According to r2SCAN, Mn₃NiRh₄ in Pmmm has a mean Bader effective charge Q_B of Mn of 0.78 e, a mean Bader effective charge Q_B of Ni of 0.06 e and a mean Bader effective charge Q_B of Rh of -0.60 e. According to r²SCAN+rVV10, Sr₂AgAu₃Bi₄ in P-4m2 has an average interband contribution to Im(ε) in the 800–2500 nm range of 17. At the r²SCAN+U level, FeIn₂PuO₈ in Cmmm shows an E(VB) − E(VB−1) in the spin channel of the valence-band maximum of 0.13 eV. At the r²SCAN+U shifted to the HSE06 gap level, NiCo₂AsO₆ in R3 shows a n_∞ of 2.17, an optical dielectric constant of 4.73, a refractive index at 589 nm of 2.25, a double refraction at long wavelengths of 0.058, a Δn at 589 nm of 0.067 and an Abbe number (ν_d) of 21.